CsZnTlF4 (space group I4mm, no. 107) (+1% [001] uniaxial strain) was studied in optB88-vdW, where its elastic strain energy equals 0.238 meV per atom and its longitudinal stress in uniaxial tension (+) or compression (−) equals 0.429 GPa. Within r²SCAN, barium hexafluorotitanate (space group R-3m, no. 166) (+2.4% uniaxial deformation along [11-20], cell otherwise fixed) is found to have an elastic strain energy of 2.388 meV per atom and a longitudinal stress in uniaxial tension (+) or compression (−) of 2.102 GPa. Within PBEsol, Sn3Pb3S2Se4 (space group C2, no. 5) (-1% biaxial strain parallel to (010)) is found to have an elastic strain energy of 1.759 meV per atom and an average in-plane stress (σ_xx + σ_yy)/2 (tensile > 0) of -1.085 GPa. ZrSiC2 (space group P63mc) (-2.25% biaxial strain in the (0001) plane) was studied in r²SCAN, where its elastic strain energy equals 14.77 meV per atom and its average in-plane stress (σ_xx + σ_yy)/2 (tensile > 0) equals -8.153 GPa. ordered Mg0.125Zn0.875O (space group P3m1, no. 156) (+1.5% biaxial strain parallel to (0001)) was studied in r²SCAN, where its elastic strain energy equals 3.548 meV per atom and its average in-plane stress (σ_xx + σ_yy)/2 (tensile > 0) equals 3.161 GPa. Cd2SiS4 (space group I-42m, no. 121) (+1% [100] uniaxial strain) was studied in LDA, where its elastic strain energy equals 0.168 meV per atom and its longitudinal stress in uniaxial tension (+) or compression (−) equals 0.302 GPa. Within LDA, GeSi3 (space group Cmcm) (-1.5% biaxial strain in the (001) plane) is found to have an elastic strain energy of 5.916 meV per atom and an average in-plane stress (σ_xx + σ_yy)/2 (tensile > 0) of -3.120 GPa. Within r2SCAN+D3(BJ), AgAuS (space group P2_1/m, no. 11) (under biaxial strain of +2% in the (100) plane, other dimensions fixed) is found to have an elastic strain energy of 6.235 meV per atom and an average in-plane stress (σ_xx + σ_yy)/2 (tensile > 0) of 2.162 GPa. InGa3AlSb5 (space group R3m, no. 160) (-1% biaxial strain parallel to (0001)) was studied in r²SCAN, where its elastic strain energy equals 2.201 meV per atom and its average in-plane stress (σ_xx + σ_yy)/2 (tensile > 0) equals -1.188 GPa. PbSe2 (space group I4/mcm) (+1.5% uniaxial strain along [100], other dimensions held) was studied in sX-LDA, where its elastic strain energy equals 1.311 meV per atom and its longitudinal stress in uniaxial tension (+) or compression (−) equals 1.143 GPa. Within PBEsol, Ga2GeTe (space group I-42d, no. 122) (+1% biaxial strain parallel to (001)) is found to have an elastic strain energy of 1.342 meV per atom and an average in-plane stress (σ_xx + σ_yy)/2 (tensile > 0) of 0.807 GPa. Within PET-MAD-S 1.6 (machine-learned potential), CaMo2O5 (space group P2_1/m, no. 11) (+1.5% biaxial strain parallel to (100)) is found to have an elastic strain energy of 4.009 meV per atom and an average in-plane stress (σ_xx + σ_yy)/2 (tensile > 0) of 3.236 GPa. Within PBEsol, ordered In0.2Al0.8Sb (space group I-4m2, no. 119) (-2.4% biaxial strain parallel to (001)) is found to have an elastic strain energy of 8.660 meV per atom and an average in-plane stress (σ_xx + σ_yy)/2 (tensile > 0) of -1.967 GPa. Within LDA, CdN6 (space group C2) (+2.4% uniaxial strain along [100], other dimensions held) is found to have an elastic strain energy of 1.386 meV per atom and a longitudinal stress in uniaxial tension (+) or compression (−) of 1.397 GPa. Rb3CuI2 (space group Immm, no. 71) (under biaxial strain of +1.5% in the (001) plane, other dimensions fixed) was studied in r²SCAN, where its elastic strain energy equals 1.513 meV per atom and its average in-plane stress (σ_xx + σ_yy)/2 (tensile > 0) equals 0.316 GPa. Within HSE06, Sn2PbSi (space group I-42d, no. 122) (+2% [110] uniaxial strain) is found to have an elastic strain energy of 2.909 meV per atom and a longitudinal stress in uniaxial tension (+) or compression (−) of 1.411 GPa. ordered Sc0.5In0.5N (space group R-3m, no. 166) (+1.6% biaxial strain parallel to (0001)) was studied in optB86b-vdW, where its elastic strain energy equals 7.769 meV per atom and its average in-plane stress (σ_xx + σ_yy)/2 (tensile > 0) equals 6.441 GPa. Y5InN6 (space group P2/m, no. 10) (+1.6% biaxial strain parallel to (010)) was studied in PBEsol, where its elastic strain energy equals 7.841 meV per atom and its average in-plane stress (σ_xx + σ_yy)/2 (tensile > 0) equals 5.469 GPa. K2Na2MgZn3P4 (space group Fmm2, no. 42) (+3% [100] uniaxial strain) was studied in PBEsol, where its elastic strain energy equals 4.267 meV per atom and its longitudinal stress in uniaxial tension (+) or compression (−) equals 2.088 GPa. Within r²SCAN, SrCa2As2 (space group P-3m1) (+1.2% biaxial strain in the (0001) plane) is found to have an elastic strain energy of 2.036 meV per atom and an average in-plane stress (σ_xx + σ_yy)/2 (tensile > 0) of 0.875 GPa. Within r²SCAN, Ca4Bi2O (space group I4/mmm, no. 139) (+1.5% [100]/[001] shear strain) is found to have an elastic strain energy of 0.529 meV per atom and a τ of 0.427 GPa. Within PBEsol, CuAu-ordered Ga0.5Al0.5As (space group P-4m2, no. 115) (-0.75% biaxial strain parallel to (100)) is found to have an elastic strain energy of 1.219 meV per atom and an average in-plane stress (σ_xx + σ_yy)/2 (tensile > 0) of -1.129 GPa. B5N3PAs (space group Imm2, no. 44) (+1.5% biaxial strain parallel to (100)) was studied in mBEEF, where its elastic strain energy equals 6.748 meV per atom and its average in-plane stress (σ_xx + σ_yy)/2 (tensile > 0) equals 9.069 GPa. Within PET-OMat-S (machine-learned potential), Heusler GdPd2In (-1% biaxial strain parallel to (001)) is found to have an elastic strain energy of 0.925 meV per atom and an average in-plane stress (σ_xx + σ_yy)/2 (tensile > 0) of -0.741 GPa. Within Stillinger-Weber (force field), 15R-zinc sulfide (+3.6% [11-20] uniaxial strain) is found to have an elastic strain energy of 5.095 meV per atom and a longitudinal stress in uniaxial tension (+) or compression (−) of 2.641 GPa. beta-tellurium trioxide (under biaxial strain of -4.5% in the (11-20) plane, other dimensions fixed) was studied in MACE-MPA-0 (machine-learned potential), where its elastic strain energy equals 52.89 meV per atom and its average in-plane stress (σ_xx + σ_yy)/2 (tensile > 0) equals -17.08 GPa. Within r2SCAN+D3(BJ)-ATM, InGaB2N4 (space group Amm2, no. 38) (+2.4% [010] uniaxial strain) is found to have an elastic strain energy of 4.950 meV per atom and a longitudinal stress in uniaxial tension (+) or compression (−) of 6.879 GPa. bismuth bromide (space group C2/m, no. 12) (under biaxial strain of +1% in the (001) plane, other dimensions fixed) was studied in r2SCAN+rVV10, where its elastic strain energy equals 0.705 meV per atom and its average in-plane stress (σ_xx + σ_yy)/2 (tensile > 0) equals 0.311 GPa. BaSrTe2 (space group P4/mmm) (-2% uniaxial strain along [001]) was studied in r²SCAN, where its elastic strain energy equals 4.311 meV per atom and its longitudinal stress in uniaxial tension (+) or compression (−) equals -1.700 GPa. YScAl2N4 (space group R3m) (-2.4% biaxial strain in the (10-10) plane) was studied in SevenNet-0 (machine-learned potential), where its elastic strain energy equals 9.747 meV per atom and its average in-plane stress (σ_xx + σ_yy)/2 (tensile > 0) equals -6.689 GPa. tungstenite (tungsten disulfide) (space group P6_3/mmc, no. 194) (+2.25% uniaxial deformation along [11-20], cell otherwise fixed) was studied in rev-vdW-DF2, where its elastic strain energy equals 6.277 meV per atom and its longitudinal stress in uniaxial tension (+) or compression (−) equals 5.014 GPa. Within PET-MAD-S 1.6 (machine-learned potential), Li4HF3 (space group Pm-3m) (+0.75% shear strain between [110] and [001]) is found to have an elastic strain energy of 0.076 meV per atom and a τ of 0.429 GPa.